HSE06 + Boltzmann transport with a constant mean free path gives AuTe₂I [Pmma, orthorhombic] (r2SCAN-optimized geometry with lattice parameters b < c < a) (remark: the same calculation in r2SCAN missed its lab check; without dispersion, so weakly bound layers or chains may lie too far apart; its Fermi surface is small, so slight doping could change this greatly; so anisotropic that a polycrystal's value can lie far from the mean) an ordinary weak-field Hall coefficient at 295 K (negative if electron-like) (field along a) of 294 ×10⁻¹⁰ m³/C, an ordinary weak-field Hall coefficient at 295 K (negative if electron-like) (field along b) of -921 ×10⁻¹⁰ m³/C, an ordinary weak-field Hall coefficient at 295 K (negative if electron-like) (field along c) of -169 ×10⁻¹⁰ m³/C and an ordinary weak-field Hall coefficient at 295 K (negative if electron-like) (averaged over directions) of -265 ×10⁻¹⁰ m³/C.
LAK + Boltzmann transport with a constant relaxation time gives SrIn₂ [P6₃/mmc, hexagonal] (structure optimized with r2SCAN) (remark: the same calculation in r2SCAN missed its lab check on Hall coefficients for a constant mean free path; the mean Hall coefficient's sign depends on the scattering that is assumed; may not be converged; so anisotropic that a polycrystal's value can lie far from the mean) an ordinary weak-field Hall coefficient at 295 K (negative if electron-like) (field along a) of 128 ×10⁻¹⁰ m³/C, an ordinary weak-field Hall coefficient at 295 K (negative if electron-like) (field along c) of 55.9 ×10⁻¹⁰ m³/C and an ordinary weak-field Hall coefficient at 295 K (negative if electron-like) (averaged over directions) of 104 ×10⁻¹⁰ m³/C.
HSE06 + Boltzmann transport with a constant relaxation time gives ScRhSi2 [Pnma] (r2SCAN structure, axes b < a < c) (remark: the same calculation in r2SCAN missed its lab check on Hall coefficients for a constant mean free path; may not be converged; so anisotropic that a polycrystal's value can lie far from the mean) an ordinary weak-field Hall coefficient at 295 K (negative if electron-like) (field along a) of -2.89 ×10⁻¹⁰ m³/C, an ordinary weak-field Hall coefficient at 295 K (negative if electron-like) (field along b) of -9.21 ×10⁻¹⁰ m³/C, an ordinary weak-field Hall coefficient at 295 K (negative if electron-like) (field along c) of 16.7 ×10⁻¹⁰ m³/C and an ordinary weak-field Hall coefficient at 295 K (negative if electron-like) (averaged over directions) of 1.54 ×10⁻¹⁰ m³/C.
r²SCAN + Boltzmann transport with a constant relaxation time gives KNb₄O₅F [P4/mmm, tetragonal] (structure optimized with r2SCAN) (remark: this method missed its lab check on Hall coefficients for a constant mean free path; a component's sign depends on the scattering that is assumed; so anisotropic that a polycrystal's value can lie far from the mean) an ordinary weak-field Hall coefficient at 295 K (negative if electron-like) (field along a) of -8.46 ×10⁻¹⁰ m³/C, an ordinary weak-field Hall coefficient at 295 K (negative if electron-like) (field along c) of 4.07 ×10⁻¹⁰ m³/C and an ordinary weak-field Hall coefficient at 295 K (negative if electron-like) (averaged over directions) of -4.29 ×10⁻¹⁰ m³/C.